{"formula": "InGaZnO4 (indium gallium zinc oxide)", "sg": "P2/m, #10", "case": "vacancy–W defect pair (v_In–W_In), Ga and Zn ordered in rows, charge -1, spin 1/2, on the In site with 6 O at a mean 2.19 Å and the In site with 6 O at a mean 2.19 Å, about C1 symmetry, nucleus: W with 6 O at 1.81 to 2.16 Å, part of the defect and with the most spin", "xc": "HSE06", "remark": "transition-metal guests' couplings missed their lab check; sensitive to the k-mesh; much of the isotropic part may be the PAW potential's error; the PAW potential made test molecules' isotropic parts too large; the orbital term is left out, and may be large; the isotropic part lacks core polarization; in a test radical the isotropic part was over 25% off the all-electron value", "¹⁸³W Fermi contact coupling a_iso [MHz]": -133}
{"formula": "monoclinic HfO2", "sg": "P21/c, #14", "case": "W–Sc defect pair (W_Hf–Sc_Hf), charge 0, spin 1/2, about C1 symmetry, nucleus: W with 7 O at 1.90 to 2.22 Å, part of the defect and with the most spin", "xc": "HSE06", "remark": "transition-metal guests' couplings missed their lab check; much of the isotropic part may be the PAW potential's error; the PAW potential made test molecules' isotropic parts too large; the orbital term is left out, and may be large; the isotropic part lacks core polarization; in a test radical the isotropic part was over 25% off the all-electron value", "¹⁸³W Fermi contact coupling a_iso [MHz]": -173}